First-principles data

[r2SCAN] monoclinic V4S7 (space group P2_1/m, no. 11) (remark: the magnetic order is undecided): net spin moment = 0.55 Bohr magnetons per atom